First-principles data

DFT (PBEsol) predicts that tetragonal BrCl2RbSr (space group P4/mbm, No. 127) has an incompressibility of 21 GPa. DFT (r2SCAN) predicts that silicon-site germanium (GeSi) in trigonal Ba3Fe3NbO14Si2 (space group P321, No. 150) (1 in every 4 substituted) (remark: not the ground state) has a net spin magnetic moment per cell of 30 Bohr magnetons and a maximum local spin moment of 3.867 Bohr magnetons.